Task: estimate the SevenNet-0 (machine-learned potential) result for AlBTi3 in Pm-3m, cubic (-3.6% uniaxial deformation along [110]).
Answer: ΔE vs. the undeformed cell 6.597 meV atom⁻¹ and uniaxial tensile stress (negative in compression) -4.114 GPa

Q: What does CHGNet 0.3.0 (machine-learned potential) give for BrNNaTi in R3m, rhombohedral (biaxially strained by +2% in the (11-20) plane)?
A: The ΔE vs. the undeformed cell is 3.400 meV atom⁻¹ and the half-trace of the in-plane stress tensor (compression negative) is 1.671 GPa.

Task: estimate the MACE-MPA-0 (machine-learned potential) result for NbO6RuSr2 in P4/mmm, tetragonal (biaxially strained by -3% in the (001) plane).
Answer: ΔE vs. the undeformed cell 23.03 meV atom⁻¹ and half-trace of the in-plane stress tensor (compression negative) -9.821 GPa

Task: estimate the DFT-PBE result for kieserite-type H2MgO5Se (under uniaxial strain of +3% in the [010] direction, other dimensions fixed).
Answer: ΔE vs. the undeformed cell 2.040 meV atom⁻¹ and uniaxial tensile stress (negative in compression) 2.290 GPa

Q: What does MACE-MPA-0 (machine-learned potential) give for InN5Sc4 in R-3m, rhombohedral (biaxially strained by -1% in the (0001) plane)?
A: The ΔE vs. the undeformed cell is 3.435 meV atom⁻¹ and the half-trace of the in-plane stress tensor (compression negative) is -4.745 GPa.

Task: estimate the MACE-MPA-0+D3(BJ) (machine-learned potential) result for Bi5Sb3Se12 in Pm, monoclinic (+1.8% shear deformation between [100] and [010]).
Answer: ΔE vs. the undeformed cell 0.687 meV atom⁻¹ and shear component of the stress tensor 0.442 GPa

Q: What does DFT-PBE give for monoclinic ZrO2 in P21/c (+2.4% shear strain between [010] and [001])?
A: The ΔE vs. the undeformed cell is 1.675 meV atom⁻¹ and the shear component of the stress tensor is 1.853 GPa.

Q: What does Stillinger-Weber (force field) give for CdZn3Te4 in Cm (-1.5% biaxial strain in the (001) plane)?
A: The ΔE vs. the undeformed cell is 3.264 meV atom⁻¹ and the half-trace of the in-plane stress tensor (compression negative) is -1.168 GPa.

Task: estimate the DFT-PBEsol result for GeSi2 in P-3m1, trigonal (biaxially strained by +1.2% in the (0001) plane).
Answer: ΔE vs. the undeformed cell 3.710 meV atom⁻¹ and half-trace of the in-plane stress tensor (compression negative) 2.345 GPa

Task: estimate the r2SCAN+rVV10 result for Ba2CaO12SrTi4 in I4/mmm, tetragonal (+2% biaxial strain in (110), no Poisson relaxation).
Answer: ΔE vs. the undeformed cell 12.71 meV atom⁻¹ and half-trace of the in-plane stress tensor (compression negative) 7.978 GPa

Q: What does rigid-ion Morse (force field) give for O3SrTi in Imma, orthorhombic (-1% uniaxial deformation along [100]) (remark: doubtful)?
A: The ΔE vs. the undeformed cell is 0.989 meV atom⁻¹ and the uniaxial tensile stress (negative in compression) is -2.620 GPa.

Task: estimate the CHGNet 0.3.0 (machine-learned potential) result for Dy2O2Te in I4/mmm, tetragonal (biaxially strained by +0.75% in the (001) plane).
Answer: ΔE vs. the undeformed cell 1.160 meV atom⁻¹ and half-trace of the in-plane stress tensor (compression negative) 1.247 GPa

Q: What does r2SCAN+D3(BJ)-ATM give for BaZnOS in Cmcm (-3% uniaxial strain along [100])?
A: The ΔE vs. the undeformed cell is 6.019 meV atom⁻¹ and the uniaxial tensile stress (negative in compression) is -3.339 GPa.

Q: What does PET-OMAD-S+D3(BJ) (machine-learned potential) give for KNbO3 in Amm2 (+1% uniaxial strain along [100])?
A: The ΔE vs. the undeformed cell is 1.172 meV atom⁻¹ and the uniaxial tensile stress (negative in compression) is 3.075 GPa.

Q: What does EAM (force field) give for Al2CoZr6 in P-62m, hexagonal (under uniaxial strain of +4.5% in the [11-20] direction, other dimensions fixed) (remark: doubtful: it relaxed to a cell whose proportions differ from the given one's by over 8%)?
A: The ΔE vs. the undeformed cell is 15.26 meV atom⁻¹ and the uniaxial tensile stress (negative in compression) is 4.999 GPa.

Q: What does MACE-MPA-0 (machine-learned potential) give for C15 Ir2Sc in Fd-3m, cubic (biaxially strained by +1.6% in the (110) plane)?
A: The ΔE vs. the undeformed cell is 8.359 meV atom⁻¹ and the half-trace of the in-plane stress tensor (compression negative) is 4.818 GPa.